| Crystal | Space group | System | Method | Remark | Result |
|---|---|---|---|---|---|
| HfNCl | Pmmn | neutral N vacancy, 24-atom cell, from the pure elements | PBE+D3(BJ) | - | formation energy 4.46 eV |
| ScAsSeTe2 | - | two-dimensional structure | rSCAN | doubtful | VBM depth below vacuum 6.00 eV |
| CoFe | No. 166 | (11-20)-oriented surface, film thickness 6.3 Å | EAM (force field) | - | surface energy σ 2.02 J/m2 |
| KAlMo2O8 | P-3m1 | neutral Mo interstitial, 36-atom cell | DFT-r2SCAN | - | net spin magnetic moment per cell 2 μ_B; maximum spin magnetic moment on a single atom 2.083 μ_B |